Computed values

trigonal BaFeTeO6 (11-20) surface (space group #149), film 7.6 angstroms in thickness by HISS (remark: doubtful) => ionization energy 7.32 eV
IrNi3B2 (space group C2/m) by HSE06 => average DOS within approximately ±0.4 eV of the Fermi level 0.412 states/eV per atom
monoclinic ordered OsSi0.5Ge0.5 (space group #4) by GW (G0W0@PBEsol) => strong-absorption onset (α = 10 μm⁻¹) 1.301 eV, optical reflectance for 589 nm light 48.63 %, n(589 nm) 5.078, optical constant k at λ = 589 nm 1.612, n(193 nm) 3.268, optical constant k at λ = 193 nm 2.286
monoclinic ordered YSc2Al1.5In0.5N5 (space group #12) by SevenNet-0 (machine-learned potential) => bulk modulus B0 196 GPa